| Formula | System | Method | Remark | Result |
|---|---|---|---|---|
| amorphous Si3N4 with 4.3 NH2 and 4.3 NH per nm² | etch step (*N)3SiF + HF(g) + HF(g) → (*N)2SiF2 + *NH + HF(g) (HF breaking the Si-N back bond, with a second HF as the proton's relay), at the Si that starts bonded to F at 1.61, N at 1.74, N at 1.74 and N at 1.75 Å, whose 1.74 Å bond breaks, 1.16 nm² cell | HSE06-D3(BJ)//r2SCAN+rVV10 | not checked against measurements; a proton is already shared or passed in the adsorbed state; one patch of a glass that a learned potential made; one site of one small amorphous model; the surface is metastable, as it has a lower form | co-adsorption energy of both molecules before reaction (negative if bound) -1.68 eV |
| a-InGaZnO4 terminated by OH at an areal density of 6.9 nm⁻² | band of the O-H stretch of OH bonded to Ga and In (one mode per cell) at the reacting site before the step O-H* + WF6 → O-WF5* + HF, simulation cell of 1.2 nm² | r2SCAN+rVV10 | not checked against measurements; one small patch, and a learned potential made the glass | infrared intensity (per cell, field normal to the surface) 14 km/mol |